DFT results

P6322 SrTa4O11(10-12) on Pbcn Rh2S3(010) / r2SCAN+rVV10 / work of separation (WoS): 0.905 J m⁻² / shortest distance across the interface: 2.11 angstrom / interface dipole potential: 0.177 eV
cubic BAs(110)/NaCl-type TbN(100) / r2SCAN+rVV10 / work of separation (WoS): 0.571 J m⁻² / shortest distance across the interface: 3.08 angstrom / interface dipole potential: 0.943 eV
orthorhombic LaYO₃(110)/hexagonal MoTe₂(0001) / r2SCAN+rVV10 / work of separation (WoS): 0.348 J m⁻² / shortest distance across the interface: 3.32 angstrom / interface dipole potential: -0.777 eV
cubic CdS(110)/monoclinic Ba₂ZnO₃(010) / r2SCAN+rVV10 / work of separation (WoS): 0.531 J m⁻² / shortest distance across the interface: 2.16 angstrom / interface dipole potential: 1.87 eV
Fm-3m Ag(100) on Pnma BiCuS2(001) / r2SCAN+rVV10 with HSE06 band edges (remark: this method failed a lab check: a barrier's change between two metals on one substrate) / Ec − EF at the interface: -0.199 eV / EF − Ev at the interface: 1.40 eV
CrSi2-type NbGe₂(0001)/fcc Cu(100), lattice match 3 / r2SCAN+rVV10 / work of separation (WoS): 3.19 J m⁻² / shortest distance across the interface: 2.43 angstrom / ΔΦ (film relative to the substrate): -0.196 eV
Cu27Ag13 in P1, (100) surface / r2SCAN meta-GGA / γ_surf: 1.32 J m⁻²
rhombohedral Ni₃S₂(101̄1)/cubic YN(100) / r2SCAN+rVV10 (remark: this method failed a lab check: work of separation) / work of separation (WoS): 1.38 J m⁻²
Fm-3m ThN(100) on P6/mmm YSi2(10-10) / r2SCAN+rVV10 / work of separation (WoS): 2.08 J m⁻² / shortest distance across the interface: 1.83 angstrom / ΔΦ (film relative to the substrate): -2.15 eV
tetragonal BaS₃(100) grown on hexagonal CdSe(101̄0) / r2SCAN+rVV10 with HSE06 band edges / hole barrier from the film into the substrate: -0.0998 eV / electron barrier from the substrate into the film: 0.895 eV
cubic NaBr(100) grown on tetragonal BaZrN₂(001) / r2SCAN+rVV10 with HSE06 band edges / hole barrier from the film into the substrate: -2.38 eV / electron barrier from the substrate into the film: 0.978 eV
rhombohedral Al₄C₃(0001)/cubic Ge(111), lattice match 2 / r2SCAN+rVV10 / work of separation (WoS): 0.961 J m⁻² / shortest distance across the interface: 2.18 angstrom / interface dipole potential: -1.48 eV